RPBE at r2SCAN's lattice predicts that F on C's site next to Sc on Si's site in 4H-SiC (P63mc) (4H polytype, charge +1, Cs symmetry) has a mean F–Si distance (defect F to 2 Si neighbours) of 1.903 angstrom.